Computed values

## galenobismutite (PbBi$_{2}$S$_{4}$)
r2SCAN+rVV10, corrected for spin-orbit coupling results
ΔH$_{f}$: -0.4 eV/atom